DFT results

Calculations on an O atom (bonded to 1 In and 2 Ga; 3.80 Å from the defect) at an O vacancy (charge 0; the missing O was bonded to 3 In and 1 Ga; nearest metals In at 1.7 Å, In at 2.2 Å, Ga at 2.2 Å, In at 2.3 Å and Ga at 3.5 Å) in amorphous InGaZnO4 with r2SCAN meta-GGA (remark: not checked against measurements; a learned potential made the glass; it may ionize in a larger cell; with the core hole its sign may differ) yield an initial-state ΔBE(O 1s) vs. the O mean in the defect-free film of 0.18 eV and an initial-state O 1s core-level shift (CLS) from the same atom's binding energy in the pristine structure of -0.06 eV.
Calculations on an O atom (bonded to 2 In and 1 Ga; to 3 In and 1 Ga without the defect; 2.30 Å from the defect) at an O vacancy (charge 0; the missing O was bonded to 2 In and 1 Ga; nearest metals Ga at 1.6 Å, In at 1.9 Å, In at 2.6 Å, Zn at 2.7 Å and Zn at 2.9 Å) in amorphous 2:1:1 indium-gallium-zinc oxide with r2SCAN meta-GGA (remark: not checked against measurements; a learned potential made the glass; with the core hole its sign may differ) yield an initial-state ΔBE(O 1s) vs. the O mean in the defect-free film of -0.39 eV and an initial-state O 1s core-level shift (CLS) from the same atom's binding energy in the pristine structure of -0.10 eV.
Calculations on an O atom (bonded to 1 In and 3 Zn; 3.41 Å from the defect) at an O vacancy (charge +2; the missing O was bonded to 4 Zn; nearest metals Zn at 2.4 Å, Zn at 2.5 Å, Zn at 2.6 Å, Zn at 2.6 Å and Zn at 3.3 Å) in amorphous indium-zinc oxide (1:3 In:Zn) with r2SCAN meta-GGA (remark: not checked against measurements; a learned potential made the glass; includes a lasting rearrangement of the glass; without the cell's charged background, about 0.2 eV higher per unit of positive charge; with the core hole its sign may differ) yield an initial-state ΔBE(O 1s) vs. the O mean in the defect-free film of 0.20 eV and an initial-state O 1s core-level shift (CLS) from the same atom's binding energy in the pristine structure of 0.03 eV.
With r2SCAN meta-GGA, we obtain for an O atom (bonded to 2 In and 2 Zn; 2.97 Å from the defect) at interstitial H (charge -1; as H on metal; nearest metals Zn at 1.6 Å, In at 2.3 Å, In at 2.5 Å, Zn at 2.8 Å and In at 3.1 Å) in amorphous indium-zinc oxide (1:2 In:Zn) (remark: not checked against measurements; a learned potential made the glass; the structure isn't a minimum in HSE06; usually not the lowest form at this charge; includes a lasting rearrangement of the glass; without the cell's charged background, about 0.2 eV higher per unit of positive charge; with the core hole its sign may differ) an initial-state ΔBE(O 1s) vs. the O mean in the defect-free film of -0.18 eV and an initial-state O 1s core-level shift (CLS) from the same atom's binding energy in the pristine structure of 0.10 eV.
With r2SCAN meta-GGA, we obtain for an O atom (bonded to 1 In and 2 Ga; 3.76 Å from the defect) at interstitial H (charge -1; as a hydroxyl; nearest metals Ga at 2.4 Å, In at 2.6 Å, In at 2.6 Å, Ga at 2.8 Å and In at 2.9 Å) in amorphous indium-gallium oxide (2:1 In:Ga) (remark: not checked against measurements; a learned potential made the glass; metals trap two of the electrons, and in HSE06 such forms are almost never as stable as charge +1; without the cell's charged background, about 0.2 eV higher per unit of positive charge; with the core hole its sign may differ) an initial-state ΔBE(O 1s) vs. the O mean in the defect-free film of 0.21 eV and an initial-state O 1s core-level shift (CLS) from the same atom's binding energy in the pristine structure of 0.42 eV.
With r2SCAN meta-GGA, we obtain for an O atom (bonded to 1 In, 1 Ga and 2 Zn; 3.45 Å from the defect) at interstitial H (charge +1; as a hydroxyl; nearest metals Zn at 2.5 Å, In at 2.7 Å, Ga at 2.8 Å, Ga at 3.0 Å and In at 3.1 Å) in amorphous 3:1:2 indium-gallium-zinc oxide (remark: not checked against measurements; a learned potential made the glass; the structure isn't a minimum in HSE06; without the cell's charged background, about 0.2 eV higher per unit of positive charge; with the core hole its sign may differ) an initial-state ΔBE(O 1s) vs. the O mean in the defect-free film of 0.08 eV and an initial-state O 1s core-level shift (CLS) from the same atom's binding energy in the pristine structure of 0.30 eV.
Calculations on an O atom (bonded to 1 In, 1 Ga and 1 Zn; 3.68 Å from the defect) at an O vacancy holding one H (charge +1; as H on metal; the missing O was bonded to 2 In and 1 Ga; nearest metals Ga at 1.6 Å, In at 2.1 Å, In at 2.9 Å, In at 3.1 Å and Ga at 3.2 Å) in amorphous In-Ga-Zn oxide (In:Ga:Zn = 4:2:3) with r2SCAN meta-GGA (remark: not checked against measurements; a learned potential made the glass; without the cell's charged background, about 0.2 eV higher per unit of positive charge; with the core hole its sign may differ) yield an initial-state ΔBE(O 1s) vs. the O mean in the defect-free film of -0.48 eV and an initial-state O 1s core-level shift (CLS) from the same atom's binding energy in the pristine structure of -0.18 eV.
Calculations on an O atom (bonded to 4 In; 2.60 Å from the defect) at an O vacancy holding one H (charge +1; as H on metal; the missing O was bonded to 3 In and 1 Zn; nearest metals Zn at 2.2 Å, In at 2.2 Å, In at 2.3 Å, In at 2.3 Å and Zn at 3.4 Å) in amorphous In-Zn oxide (In:Zn = 2:1) with r2SCAN meta-GGA (remark: not checked against measurements; a learned potential made the glass; without the cell's charged background, about 0.2 eV higher per unit of positive charge; with the core hole its sign may differ) yield an initial-state ΔBE(O 1s) vs. the O mean in the defect-free film of -0.08 eV and an initial-state O 1s core-level shift (CLS) from the same atom's binding energy in the pristine structure of -0.23 eV.
Calculations on an O vacancy holding one H (charge -1; with two electrons trapped on metals) in amorphous In-Ga-Zn oxide (In:Ga:Zn = 1:1:4) with r2SCAN meta-GGA (remark: not checked against measurements; a learned potential made the glass; without the cell's charged background, about 0.2 eV higher per unit of positive charge; with the core hole its sign may differ; most sites may ionize in a larger cell; some sites include a lasting rearrangement of the glass; most sites are probably less stable than at charge +1) yield an average over 12 defect sites of the mean initial-state O 1s core-level binding-energy shift of O atoms within 4 Å of the defect, relative to the same atoms without the defect of -0.05 eV, an O 1s core-level shift ΔEB in the initial-state approximation, averaged over all O within 4 Å of the defect and referenced to those atoms without the defect (lowest value among 12 sites) of -0.18 eV and an O 1s core-level shift ΔEB in the initial-state approximation, averaged over all O within 4 Å of the defect and referenced to those atoms without the defect (highest value among 12 sites) of 0.13 eV.
With r2SCAN meta-GGA, we obtain for an O atom (bonded to 2 In, 1 Ga and 1 Zn; 3.31 Å from the defect) at interstitial H (charge -1; as a hydroxyl; nearest metals Ga at 2.4 Å, Ga at 2.4 Å, In at 2.6 Å, In at 2.6 Å and Ga at 3.0 Å) in amorphous 1:3:2 indium-gallium-zinc oxide (remark: not checked against measurements; a learned potential made the glass; it may ionize in a larger cell; metals trap two of the electrons, and in HSE06 such forms are almost never as stable as charge +1; without the cell's charged background, about 0.2 eV higher per unit of positive charge; with the core hole its sign may differ) an initial-state ΔBE(O 1s) vs. the O mean in the defect-free film of 0.04 eV and an initial-state O 1s core-level shift (CLS) from the same atom's binding energy in the pristine structure of -0.50 eV.
With r2SCAN meta-GGA, we obtain for an O atom (bonded to 1 In and 2 Ga; 3.32 Å from the defect) at an O vacancy (charge +2; the missing O was bonded to 4 In; nearest metals In at 2.0 Å, In at 2.2 Å, In at 2.5 Å, Ga at 3.2 Å and In at 3.5 Å) in amorphous indium-gallium oxide (1:2 In:Ga) (remark: not checked against measurements; a learned potential made the glass; includes a lasting rearrangement of the glass; without the cell's charged background, about 0.2 eV higher per unit of positive charge; with the core hole its sign may differ) an initial-state ΔBE(O 1s) vs. the O mean in the defect-free film of 0.23 eV and an initial-state O 1s core-level shift (CLS) from the same atom's binding energy in the pristine structure of 0.07 eV.
With r2SCAN meta-GGA, we obtain for an O atom (neighbours Ga at 1.90 Å (which has 4 O), Ga at 1.92 Å (4 O), Zn at 2.02 Å (4 O), Zn at 2.23 Å (5 O); 2.69 Å from the defect) at an O vacancy holding one H (charge +1; as H on metal; the missing O was bonded to 2 Ga and 1 Zn; nearest metals Ga at 1.8 Å, Zn at 2.2 Å, Ga at 2.8 Å, Ga at 3.1 Å and Ga at 3.3 Å) in amorphous gallium-zinc oxide (2:1 Ga:Zn) (remark: not checked against measurements; a learned potential made the glass; without the cell's charged background, about 0.2 eV higher per unit of positive charge; with the core hole its sign may differ) an initial-state ΔBE(O 1s) vs. the O mean in the defect-free film of 0.99 eV and an initial-state O 1s core-level shift (CLS) from the same atom's binding energy in the pristine structure of 0.57 eV.